Calculated properties

formula  space group  functional  magnetic moment [μB per atom]
europium palladium copper phosphide Eu₂PdCuP₂  #187  PBEsol+SOC  2.2